amorphous InGaZnO4 of low density (5.53 g/cm³), Ga atom (bonded to 4 O; 3.41 Å from the defect) at an O vacancy holding one H (charge -1; as H on metal; the missing O was bonded to 2 In, 1 Ga and 1 Zn; nearest metals Zn at 1.9 Å, Ga at 2.0 Å, In at 2.6 Å, In at 2.8 Å and Ga at 3.2 Å) by r2SCAN (remark: not checked against measurements; a learned potential made the glass; metals trap two of the electrons, and in HSE06 such forms are almost never as stable as charge +1; without the cell's charged background, about 0.2 eV higher per unit of positive charge; with the core hole its sign may differ) → initial-state Ga 1s core-level shift (CLS) from the mean Ga binding energy in the defect-free film -0.06 eV, initial-state chemical shift of the Ga 1s XPS binding energy from the same atom's defect-free value -0.21 eV